Calculated properties

SevenNet-0 (machine-learned potential) gives trigonal Mo₅Se₆Te₄ (space group No. 156) (remark: doubtful: it includes the strain energy of another functional's geometry) an E_f of -0.53 eV atom⁻¹.
PBE gives hexagonal Cd₃B₂Si₃C₂ (space group No. 187) an E_f of 0.75 eV atom⁻¹.
PET-MAD-S 1.6 (machine-learned potential) predicts that GaAl2BAs4 (space group P3m1) has an E_f of -0.28 eV atom⁻¹.
PBE predicts that Pb2SnHfO6 (space group R3m) has an E_f of -2.00 eV atom⁻¹.
LDA predicts that TaNb3N4 (space group Pmm2) (remark: doubtful: it includes the strain energy of another functional's geometry) has an E_f of -1.53 eV atom⁻¹.
SevenNet-0 (machine-learned potential) gives HfSnZr2O6Te2 (space group Fmm2) an E_f of -2.34 eV atom⁻¹.
SevenNet-l3i5 (machine-learned potential) gives rhombohedral Zn₇S₆Se (space group No. 160) an E_f of -0.80 eV atom⁻¹.
rev-vdW-DF2 gives GeBi2Sb2S7 (space group P-3m1) an E_f of -0.40 eV atom⁻¹.
WC gives orthorhombic Pd₈Ge₃Si (space group No. 25) (remark: doubtful: it includes the strain energy of another functional's geometry) an E_f of -0.43 eV atom⁻¹.
PBEsol gives Ga2AlBAs4 (space group Cm) an E_f of -0.16 eV atom⁻¹.
LDA gives tetragonal FePt₂Ni (space group No. 123) (remark: not the ground state) an E_f of -0.14 eV atom⁻¹.
PBE gives hexagonal MgSe (space group No. 186) an E_f of -1.26 eV atom⁻¹. As measured, MgSe (NaCl type (B1), Fm-3m) has a formation enthalpy of -272 kJ/mol, or -1.41 eV/atom (298 K).
r2SCAN predicts that tetragonal Th₂Ge (space group No. 140) has an E_f of -0.65 eV atom⁻¹.
PBE gives hexagonal Ba₃GaPO₇ (space group No. 186) an E_f of -2.60 eV atom⁻¹.
r2SCAN gives cubic Ca₃Ag₈ (space group No. 229) an E_f of -0.21 eV atom⁻¹.
PBE gives monoclinic Pt₂ZrGeN₄ (space group No. 8) (remark: doubtful: it includes the strain energy of another functional's geometry) an E_f of 0.42 eV atom⁻¹.
vdW-DF-C09 predicts that trigonal AgBiSe₂ (space group No. 156) (remark: doubtful: it includes the strain energy of another functional's geometry) has an E_f of -0.05 eV atom⁻¹. Experiment gives AgBiSe2 (P-3m1) a formation enthalpy of -94.1 kJ/mol (298 K, EMF).
PBE gives trigonal HfTiNbN₃ (space group No. 156) an E_f of -1.50 eV atom⁻¹.
SevenNet-l3i5 (machine-learned potential) gives TaSbO5 (space group Pm) (remark: doubtful) an E_f of -2.02 eV atom⁻¹.
SevenNet-l3i5 (machine-learned potential) predicts that tetragonal Cd₆S₃Se₂Te (space group No. 123) has an E_f of -0.43 eV atom⁻¹.
PBE predicts that tetragonal RuCoPtSi₆ (space group No. 107) has an E_f of -0.40 eV atom⁻¹.
rev-vdW-DF2 gives rhombohedral Ti₂Si₄C₅ (space group No. 166) (remark: doubtful: it includes the strain energy of another functional's geometry) an E_f of -0.27 eV atom⁻¹.
PBE gives monoclinic PbCdS₂ (space group No. 8) (remark: doubtful: it includes the strain energy of another functional's geometry) an E_f of -0.50 eV atom⁻¹.
r2SCAN gives rhombohedral SiSn (space group No. 160) an E_f of 0.20 eV atom⁻¹.